First-principles data

| formula | case | method | remark | result |
|---|---|---|---|---|
| gas-phase reaction Pd(Me-amd)2 + H2O → Pd(OH)(Me-amd) + HMe-amd | Me-amd: N,N'-dimethylacetamidinato | PBE0-D3(BJ) | not checked against measurements; the saddle lies below the separated products; the barrier from the reactants' complex may be much higher | one-step activation enthalpy at 298 K relative to the separated reactants 37.0 kJ mol⁻¹; entropy change from separated reactants to the transition state of one step (298 K, 1 bar) -147 J/(mol K) |
| gas-phase reaction Ge(NMe2)4 + H2O → Ge(NMe2)3(OH) + HNMe2 | - | ωB97M-V//PBE0-D3(BJ) | not checked against measurements; the barrier from the reactants' complex may be much higher | one-step activation enthalpy at 298 K relative to the separated reactants 69.3 kJ mol⁻¹; activation Gibbs energy ΔG‡ at 298 K and 1 bar for a single step, with separated reactants as the zero of energy 115 kJ mol⁻¹; activation Gibbs energy ΔG‡ at 500 K and 1 bar for a single step, with separated reactants as the zero of energy 145 kJ mol⁻¹; activation Gibbs energy ΔG‡ at 700 K and 1 bar for a single step, with separated reactants as the zero of energy 174 kJ mol⁻¹ |
| the gas-phase reaction MoOF4 + Si(CH3)(OSiH3)3 → MoO(CH3)F3 + SiF(OSiH3)3 | second reactant: a molecular model of a methyl; surface modeled: a low-k organosilicate | r2SCAN-D4//ωB97X-D3(BJ) (ωB97X-V for some structures) | not checked against measurements; another of the model's groups binds in the highest saddle, which may lie too low | activation enthalpy at 298 K relative to the separated reactants on the singlet surface 145.7 kJ mol⁻¹ |
| the gas-phase protolysis MoO2Cl2 + HN(CH3)2 → MoO2(N(CH3)2)Cl + HCl | - | ωB97M-V//ωB97X-D3(BJ) | this method missed its lab check on activation energies | activation enthalpy at 298 K relative to the separated reactants on the singlet surface 38.3 kJ mol⁻¹ |
| protonolysis reaction BF₃(g) + HCl(g) → BClF₂(g) + HF(g) | - | r2SCAN-D4//ωB97X-D3(BJ) | the same calculation in ωB97M-V missed its lab check on activation energies | activation enthalpy at 298 K relative to the separated reactants on the singlet surface 93.2 kJ mol⁻¹ |
| the gas-phase protolysis Rh(cod)Cp + N2H4 → Rh(NH2NH)(cod) + CpH | cod: 1,5-cyclooctadiene | r2SCAN-D4//ωB97X-D3(BJ) | the same calculation in ωB97M-V missed its lab check on activation energies; the saddle lies below the separated products | activation enthalpy at 298 K relative to the separated reactants on the singlet surface 92.1 kJ mol⁻¹ |
| gas-phase reaction GeMe4 + HF → GeMe3F + CH4 | - | PBE0-D3(BJ) | not checked against measurements; the barrier from the reactants' complex may be much higher | one-step activation enthalpy at 298 K relative to the separated reactants 137.3 kJ mol⁻¹; entropy change from separated reactants to the transition state of one step (298 K, 1 bar) -130 J/(mol K) |
| the gas-phase reaction MoOF4 + SiH(NH2)3 → MoH(OSi(NH2)3)F4 | second reactant: a molecular model of a hydride on nitride; surface modeled: silicon nitride | CCSD(T)//ωB97X-D3(BJ) | not checked against measurements; another of the model's groups binds in the highest saddle, which may lie too low; its basis overbinds saddles with such heavy atoms, so the barrier is probably too low | activation enthalpy at 298 K relative to the separated reactants on the singlet surface 63.9 kJ mol⁻¹ |
| the gas-phase reaction Ru(C2H5)Cp(CO) + cyclo[NHSiH2NHSiH2] → RuH(cyclo[NSiH2NHSiH2])(C2H5)Cp(CO) | second reactant: a molecular model of a silazane ring of two Si; surface modeled: silicon nitride | PBE0-D3(BJ)//ωB97X-D3(BJ) | not checked against measurements; a structure keeps a stray imaginary mode | activation enthalpy at 298 K relative to the separated reactants on the singlet surface 67.8 kJ mol⁻¹ |
| gas-phase abstraction Ni(acac)2 + Cl → Ni(CH3C(O)CHC(CH2)O)(acac) + HCl | acac: acetylacetonate | PW6B95-D3(BJ)//ωB97X-D3(BJ) | the same calculation in ωB97M-V missed its lab check on activation energies; a ground state's spin is unsure | enthalpy change from separated reactants to the quartet-path TS at 298 K -28.1 kJ mol⁻¹ |
| vapor-phase ligand metathesis of Al(CH₃)₃ with Si₂H₆ giving AlH(CH₃)₂ and CH₃SiH₂SiH₃ | - | PW6B95-D3(BJ)//ωB97X-D3(BJ) | not checked against measurements | activation enthalpy at 298 K relative to the separated reactants on the singlet surface 75.6 kJ mol⁻¹ |
| homogeneous gas-phase silylation step MoF₅ + SiH₄ → Mo(SiH₃)F₄ + HF | - | PBE0-D3(BJ)//ωB97X-D3(BJ) | not checked against measurements | Δ‡H at 298 K (doublet PES, referenced to separated reactants) 121.2 kJ mol⁻¹ |
| gas-phase reaction Hacac → CH3C(O)CHCCH2 + H2O | Hacac: acetylacetone (enol) | CCSD(T)//PBE0-D3(BJ) | the same calculation in ωB97M-V missed its lab check on main-group barriers | transition-state enthalpy relative to reactants at 298 K, one step 378.1 kJ mol⁻¹ |
| gas-phase reaction CF2CCHC(CF2)OH → CF2CCCCF2 + H2O | - | ωB97M(2)//PBE0-D3(BJ) | the same calculation in ωB97M-V missed its lab check on main-group barriers | transition-state enthalpy relative to reactants at 298 K, one step 340.7 kJ mol⁻¹ |
| gas-phase reaction RhI3 + NH3 → RhI2(NH2) + HI | - | PBE0-D3(BJ) | not checked against measurements; the saddle lies below the separated products; the barrier from the reactants' complex may be much higher | one-step activation enthalpy at 298 K relative to the separated reactants 59.7 kJ mol⁻¹; entropy change from separated reactants to the transition state of one step (298 K, 1 bar) -137 J/(mol K) |
| protonolysis reaction SiHCl₃(g) + N₂H₄(g) → SiCl₃NHNH₂(g) + H₂(g) | - | PW6B95-D3(BJ)//ωB97X-D3(BJ) | the same calculation in ωB97M-V missed its lab check on activation energies | activation enthalpy at 298 K relative to the separated reactants on the singlet surface 132.2 kJ mol⁻¹ |
| the gas-phase reaction Ti(NMe2)3(OiPr) → Ti(NMe2)3(OH) + propene | - | ωB97M(2)//PBE0-D3(BJ) | not checked against measurements | HTS − H_reactants at 298 K, single step 263.2 kJ mol⁻¹ |
| the gas-phase protolysis NbF5 + HN(CH3)2 → Nb(N(CH3)2)F4 + HF | - | CCSD(T)//ωB97X-D3(BJ) | the same calculation in ωB97M-V missed its lab check on activation energies; the saddle lies below the separated products; its basis overbinds saddles with such heavy atoms, so the barrier is probably too low | activation enthalpy at 298 K relative to the separated reactants on the singlet surface 23.5 kJ mol⁻¹ |
| gas-phase reaction IrCl(PF3)2 + NH3 → Ir(NH2)(PF3)2 + HCl | - | ωB97M(2)//PBE0-D3(BJ) | not checked against measurements; the saddle lies below the separated products; the barrier from the reactants' complex may be much higher | one-step activation enthalpy at 298 K relative to the separated reactants 52.5 kJ mol⁻¹ |
| the gas-phase reaction Cu(OEt) → Cu(OH) + C2H4 | - | CCSD(T)//PBE0-D3(BJ) | not checked against measurements | HTS − H_reactants at 298 K, single step 219.2 kJ mol⁻¹ |
| the gas-phase reaction Pb(NEt2)4 → Pb(NHEt)(NEt2)3 + C2H4 | - | r2SCAN-D4//PBE0-D3(BJ) | not checked against measurements | HTS − H_reactants at 298 K, single step 201.0 kJ mol⁻¹ |
| the gas-phase oxidative addition Mo(CO)5 + CH4 → MoH(CH3)(CO)5 | - | CCSD(T)//ωB97X-D3(BJ) | the same calculation in ωB97M-V missed its lab check on activation energies; its basis overbinds saddles with such heavy atoms, so the barrier is probably too low | activation enthalpy at 298 K relative to the separated reactants on the singlet surface 90.0 kJ mol⁻¹ |
| protonolysis reaction TiCl₄ + (CH₃)₂NNH₂ → Ti(CH₃N(CH₃)NH)Cl₃ + HCl in the gas phase | - | PBE0-D3(BJ)//ωB97X-D3(BJ) | the same calculation in ωB97M-V missed its lab check on activation energies | activation enthalpy at 298 K relative to the separated reactants on the singlet surface 0.7 kJ mol⁻¹ |
| gas-phase reaction Mo(NEtMe)6 + H2O → Mo(NEtMe)5(OH) + HNEtMe | - | ωB97M(2)//PBE0-D3(BJ) | not checked against measurements; the barrier from the reactants' complex may be much higher | one-step activation enthalpy at 298 K relative to the separated reactants 182.7 kJ mol⁻¹ |